Task: estimate the r2SCAN+rVV10 result for MnK2Sb2Se6 (#12).
Answer: theoretical band gap 0.00 eV

Q: What does HSE06 give for MgVO5P (#2)?
A: The theoretical band gap is 2.41 eV.